First-principles data

Q: What does HSE give for a film with its surfaces parallel to the (100) planes of intermetallic BaGa3Al (with a thickness of about 11 Å) (remark: doubtful)?
A: The mean density of states in a window of roughly ±0.2 eV centred on E_F is 0.401 states/eV per atom.

Q: What does PBEsol+DMFT give for niobium telluride (Nb3Te4) [P63/m]?
A: The largest long-lived d-shell local moment in the paramagnetic state is 0.136 μ_B, the maximum short-time (τ = 0) d-shell moment is 1.727 μ_B and the mass enhancement m*/m is 1.117.

Q: What does GGA-PBEsol give for Zr incorporated on the Sc sublattice in intermetallic CaScZn4 [F-43m] (substituted fraction x = 1/4)?
A: The energy of substitution is 0.5 eV.

Task: estimate the SG4 result for an intermetallic CaMgGa2(1 1 0) slab [Fm-3m] (film thickness 4.9 Å) (remark: doubtful: it includes the strain energy of another functional's geometry).
Answer: surface energy σ 0.7 J/m²

Task: estimate the GGA-PBEsol result for Ga incorporated on the Ge sublattice (site 3 of 5) in SnGe5S3Te3 [P1] (substituted fraction x = 1/10).
Answer: cell parameter a 4.115 Å, cell length b 6.906 Å, unit-cell parameter c 10.71 Å, average distance from the dopant site to its nearest neighbor 2.630 Å and relative variation of the volume per atom -1.003 %

Q: What does r2SCAN+rVV10 give for an intermetallic MnAl(1 1 0) slab [Pm-3m] (film thickness 18.5 Å)?
A: The net magnetic moment μ is 1.7 μB/atom.

Q: What does r²SCAN give for neutral antisite Sn on the Se sublattice in Sn4SeTe3 [P2/c] (pure-element reservoirs, 32-atom supercell) (remark: doubtful: the cells may differ in a second way, such as a distortion that only some of them made, so their differences needn't come from the stated change)?
A: The E_f is 1.3 eV.

Q: What does r²SCAN give for Cl incorporated on the Se sublattice (next to 1 Ca and 5 La) in calcium lanthanum selenide (CaLa4Se5) [I4/m] (substituted fraction x = 1/15)?
A: The cell parameter a is 9.583 Å, the unit-cell parameter c is 6.064 Å, the avg. dopant–NN distance (6 neighbors) is 3.062 Å and the relative variation of the volume per atom is -0.660 %.

Task: estimate the HISS result for an intermetallic Rh3Cu7(1 1 0) slab [C2/m] (film thickness 7.0 Å).
Answer: calculated energy gap 0.0 eV

Q: What does GGA-PBEsol give for a (1 0 0) slab of dysprosium nickel silicide (DyNi2Si2) [I4/mmm] (film thickness 3.9 Å)?
A: The net magnetic moment μ is 0.9 μB/atom.

Q: What does GGA-PBEsol give for As incorporated on the S sublattice in a sheet of copper vanadium sulfide (Cu2VS4) (substituted fraction x = 1/16) (remark: doubtful)?
A: The vacuum work function is 5.8 eV.

Q: What does HSE give for barium silver gold arsenide (Ba2AgAuAs2) [P-6m2] (remark: doubtful: it includes the strain energy of another functional's geometry)?
A: The ΔH_f is -1.0 eV atom⁻¹.